Simulation summary

According to PBEsol + harmonic transition-state theory on rescaled r²SCAN geometries and vibrations, one additional C atom incorporated in an amorphous W36Si14N50 matrix (mean across supercells, quantum tunneling not included) (remark: not checked against measurements; a cell of the glass isn't fully settled; the settled glass's own saddles weren't calculated, which makes the barrier unsure; a most stable site has a host atom moved to another place, and a lower one may have been missed; the glass itself settled at a site, which makes this unsure; the glass itself settled at a saddle, which makes this unsure; leaves out a cell with no converged saddle; for H in metallic glasses such barriers are mostly above the measured ones; a learned potential made the glass; may be off by several orders of magnitude) has a log₁₀ D (D in m²/s) at 25 °C of -60.3, a log₁₀ D (D in m²/s) at 100 °C of -49.5 and a log₁₀ D (D in m²/s) at 400 °C of -30.4.

According to r²SCAN+rVV10 + harmonic transition-state theory on rescaled r²SCAN geometries and vibrations, diffusion of interstitial fluorine in pentatitanium trisilicide (P6_3/mcm, hexagonal) (slowest diffusion direction, parallel to the (001) plane) (remark: not checked against measurements) has a log10 of the diffusion coefficient in m²/s at 100 °C of -66.4, a log10 of the diffusion coefficient in m²/s at 400 °C of -39.4, a log10 of the diffusion coefficient in m²/s at 800 °C of -26.8, an activation energy for diffusion from the Arrhenius slope at 400 °C of 4.49 eV and a log₁₀ of the diffusivity prefactor in m²/s at 400 °C of -5.7.

According to PBEsol + harmonic transition-state theory on rescaled RPBE geometries and vibrations, S migration by the interstitial mechanism in Co (P63/mmc) (ferromagnetic, in the fastest direction, within the (001) plane) (remark: not checked against measurements; most of the impurity would be trapped at vacancies, so a measured diffusivity would be lower) has a log10 of the diffusion coefficient in m²/s at 100 °C of -13.7, a log10 of the diffusion coefficient in m²/s at 400 °C of -10.4, a log10 of the diffusion coefficient in m²/s at 800 °C of -8.9, an activation energy for diffusion from the Arrhenius slope at 400 °C of 0.55 eV and a log₁₀ of the diffusivity prefactor in m²/s at 400 °C of -6.3.

At the RPBE + harmonic transition-state theory on rescaled r²SCAN geometries and vibrations level, one additional N atom incorporated in an amorphous W2C matrix (mean across supercells, quantum tunneling not included) (remark: not checked against measurements; a most stable site has a host atom moved to another place, and a lower one may have been missed; the chain of hops may not join up in DFT; for H in metallic glasses such barriers are mostly above the measured ones; a learned potential made the glass; may be off by several orders of magnitude) shows a log₁₀ D (D in m²/s) at 25 °C of -49.0, a log₁₀ D (D in m²/s) at 100 °C of -40.4 and a log₁₀ D (D in m²/s) at 400 °C of -25.3.

According to r²SCAN + harmonic transition-state theory, one additional Cl atom incorporated in an amorphous Al60Ti40 matrix (mean across supercells, quantum tunneling not included) (remark: not checked against measurements; a site's energy may be too low, if the glass itself settled; a most stable site has a host atom moved to another place, and a lower one may have been missed; the glass itself settled at a site, which makes this unsure; the chain of hops may not join up in DFT; mostly host atoms move at a saddle, so the prefactor is poor; for H in metallic glasses such barriers are mostly above the measured ones; a learned potential made the glass; may be off by several orders of magnitude) has a log₁₀ D (D in m²/s) at 25 °C of -43.0, a log₁₀ D (D in m²/s) at 100 °C of -35.7 and a log₁₀ D (D in m²/s) at 400 °C of -22.9.

At the PBEsol + harmonic transition-state theory on rescaled r²SCAN geometries and vibrations level, diffusion of interstitial hydrogen in tungsten disilicide (I4/mmm, tetragonal) (along [001], the slowest diffusion direction, tunneling neglected) (remark: not checked against measurements) shows a log10 of the diffusion coefficient in m²/s at 100 °C of -16.0, a log10 of the diffusion coefficient in m²/s at 400 °C of -11.2, a log10 of the diffusion coefficient in m²/s at 800 °C of -9.1, an activation energy for diffusion from the Arrhenius slope at 400 °C of 0.79 eV and a log₁₀ of the diffusivity prefactor in m²/s at 400 °C of -5.3.

At the r²SCAN+rVV10 + harmonic transition-state theory on rescaled r²SCAN geometries and vibrations level, diffusion of interstitial nitrogen in platinum dialuminide (Fm-3m, cubic) (remark: not checked against measurements; the lowest interstitial has a host atom off its site, which may take a high barrier to reach; in the undisturbed crystal it would dissolve less, bind to vacancies much more strongly and perhaps move faster) shows a log10 of the diffusion coefficient in m²/s at 100 °C of -26.6, a log10 of the diffusion coefficient in m²/s at 400 °C of -17.8, a log10 of the diffusion coefficient in m²/s at 800 °C of -13.7, an activation energy for diffusion from the Arrhenius slope at 400 °C of 1.45 eV and a log₁₀ of the diffusivity prefactor in m²/s at 400 °C of -6.9.

At the r²SCAN+rVV10 + harmonic transition-state theory on rescaled r²SCAN geometries and vibrations level, diffusion of interstitial iodine in dititanium nitride (P4_2/mnm, tetragonal) (along [001], the fastest diffusion direction) (remark: not checked against measurements; the lowest interstitial has a host atom off its site, which may take a high barrier to reach; in the undisturbed crystal it would dissolve less, bind to vacancies more strongly and perhaps move faster; the small cell strains the interstitial, raising its energy; the small cell strains the saddle, raising its energy; one saddle of the network is mostly a move of host atoms, with an assumed prefactor; most of the impurity would be trapped at vacancies, so a measured diffusivity would be lower; reaching this path from the most stable site may cost more) shows a log10 of the diffusion coefficient in m²/s at 100 °C of -14.9, a log10 of the diffusion coefficient in m²/s at 400 °C of -11.7, a log10 of the diffusion coefficient in m²/s at 800 °C of -10.2, an activation energy for diffusion from the Arrhenius slope at 400 °C of 0.53 eV and a log₁₀ of the diffusivity prefactor in m²/s at 400 °C of -7.7.

According to RPBE + harmonic transition-state theory on rescaled r²SCAN geometries and vibrations, one additional O atom incorporated in an amorphous Ni60Nb40 matrix (mean across supercells, quantum tunneling not included) (remark: not checked against measurements; an unconverged hop may be higher; a most stable site has a host atom moved to another place, and a lower one may have been missed; for H in metallic glasses such barriers are mostly above the measured ones; a learned potential made the glass; may be off by several orders of magnitude) has a log₁₀ D (D in m²/s) at 25 °C of -33.1, a log₁₀ D (D in m²/s) at 100 °C of -27.8 and a log₁₀ D (D in m²/s) at 400 °C of -18.4.

According to RPBE + harmonic transition-state theory on rescaled r²SCAN geometries and vibrations, one additional O atom incorporated in an amorphous Cu50Zr50 matrix (mean across supercells, quantum tunneling not included) (remark: not checked against measurements; a site's energy may be too low, if the glass itself settled; a most stable site has a host atom moved to another place, and a lower one may have been missed; for H in metallic glasses such barriers are mostly above the measured ones; a learned potential made the glass; may be off by several orders of magnitude) has a log₁₀ D (D in m²/s) at 25 °C of -33.5, a log₁₀ D (D in m²/s) at 100 °C of -28.1 and a log₁₀ D (D in m²/s) at 400 °C of -18.6.

According to RPBE + harmonic transition-state theory on rescaled r²SCAN geometries and vibrations, B migration by the interstitial mechanism in ScAl (Pm-3m) (remark: not checked against measurements; the whole cell distorts at a saddle, so it may depend much on the cell's size) has a log10 of the diffusion coefficient in m²/s at 100 °C of -15.8, a log10 of the diffusion coefficient in m²/s at 400 °C of -11.6, a log10 of the diffusion coefficient in m²/s at 800 °C of -9.6, an activation energy for diffusion from the Arrhenius slope at 400 °C of 0.70 eV and a log₁₀ of the diffusivity prefactor in m²/s at 400 °C of -6.4.

According to r²SCAN + harmonic transition-state theory, diffusion of interstitial nitrogen in tungsten carbide (P-6m2, hexagonal) (minimum-energy state with N replacing and expelling an C atom, fastest crystallographic direction, almost isotropic) (remark: not checked against measurements; a lower path may have been missed; most of the impurity would be trapped at vacancies, so a measured diffusivity would be lower) has a log10 of the diffusion coefficient in m²/s at 100 °C of -39.3, a log10 of the diffusion coefficient in m²/s at 400 °C of -24.2, a log10 of the diffusion coefficient in m²/s at 800 °C of -17.2, an activation energy for diffusion from the Arrhenius slope at 400 °C of 2.51 eV and a log₁₀ of the diffusivity prefactor in m²/s at 400 °C of -5.4.